strained cells' levels (r²SCAN, without spin-orbit coupling) gives Bi1 Sb3 Te6 (R3m, rhombohedral) a hole deformation potential of 5.1 eV.
DFT-HSE06 predicts that Ag1 Na1 Pd1 Se2 (C2/m, monoclinic) has a calculated minimum direct energy gap of 1.90 eV.
DFT-r2SCAN gives LaCuGe2 (Cmcm) a mass per unit volume of 7.18 g cm⁻³, a formation energy with respect to competing phases of -16 meV per atom, a cohesive energy per atom of 4.57 eV atom⁻¹ and a DOS at E_F of 0.27 per eV per atom.
DFT-r2SCAN gives Cd2 O7 Ta2 (110) (Fd-3m, cubic) a surface energy σ of 1.56 J/m^2.
DFT-r2SCAN gives Al3 Cu7 Pr2 (100) (P2/m, monoclinic) a surface energy σ of 1.53 J/m^2.
DFT-HSE06 gives Ag1 Cd3 In1 S5 (P1, triclinic) a calculated energy band gap of 1.82 eV.
HSE06+D3 predicts that Ag1 Cd2 Ga1 Te4 (I-42m, tetragonal) has a net magnetic moment μ of 0.00 μ_B/atom.
r²SCAN+U predicts that FeTi2O2(PO4)2 (P21/c) has a mass per unit volume of 3.54 g cm⁻³ and a formation energy with respect to competing phases of -7 meV per atom.